Compound & Symmetry & Case & Functional & Remark & Result & expt. \\
\hline
Ti$_{2}$W$_{2}$Co$_{2}$CuAg & #6 & superlattice with 1/1 periodicity & HSE & - & density of states within about 0.4 eV of the Fermi level 0.481 states/eV per atom & - \\
Nb3Te & Pm-3n & - & DFT-LDA & - & density of states within about 0.4 eV of the Fermi level 0.509 states/eV per atom & - \\
purple plague (AuAl2) & Fm-3m & - & GGA-PBEsol & - & density of states within about 0.4 eV of the Fermi level 0.299 states/eV per atom; shear modulus (Hill average) 41.93 GPa; Young's modulus (Hill average) 112.2 GPa; elastic constant C11 154.6 GPa; elastic constant C12 95.72 GPa; elastic constant C44 53.13 GPa & - \\
Ta$_{2}$V & #123 & - & GGA-PBEsol & - & density of states within about 0.4 eV of the Fermi level 1.472 states/eV per atom & - \\
HfZrIr$_{3}$Ni$_{3}$ & #47 & superlattice with 2/2 periodicity & GGA-PBEsol & - & density of states within about 0.4 eV of the Fermi level 0.800 states/eV per atom & - \\
Nb$_{2}$S$_{3}$ & #11 & - & HSE & doubtful: the cell's symmetry or starting geometry may have kept it from a lower structure & density of states within about 0.4 eV of the Fermi level 0.333 states/eV per atom & - \\
ZrV$_{2}$Mn & #123 & - & BEEF-vdW & - & density of states within about 0.4 eV of the Fermi level 1.121 states/eV per atom & - \\
rock-salt InP & #225 & - & r²SCAN & - & density of states within about 0.4 eV of the Fermi level 0.455 states/eV per atom; shear modulus (Hill average) 41.39 GPa; Young's modulus (Hill average) 106.8 GPa; elastic constant C11 159.7 GPa; elastic constant C12 47.02 GPa; elastic constant C44 33.62 GPa & InP (F-43m): shear modulus 33 GPa, Young's modulus 95 GPa (polycrystal) \\
RuIrNi$_{4}$Al$_{2}$C & #99 & superlattice with 1/1 periodicity & TPSS & - & density of states within about 0.4 eV of the Fermi level 0.656 states/eV per atom & - \\
Al$_{4}$N$_{2}$PAs & #38 & - & MS1 & - & density of states within about 0.4 eV of the Fermi level 0.096 states/eV per atom & - \\
Ta$_{2}$Nb$_{2}$Mn$_{3}$Fe & #25 & superlattice with 2/2 periodicity & SCAN+rVV10 & - & density of states within about 0.4 eV of the Fermi level 0.471 states/eV per atom; spin polarisation near the Fermi level 36.76 %; largest spin moment on one atom 1.491 μB & - \\
Sc2AgCu & Cmcm & - & AM05 & - & density of states within about 0.4 eV of the Fermi level 0.937 states/eV per atom & - \\